Computed values

[GGA-PBEsol] Zr6AuSn in Pm-3: lowest Γ-point phonon frequency excluding acoustic modes (imaginary reported as negative) = 93.04 cm⁻¹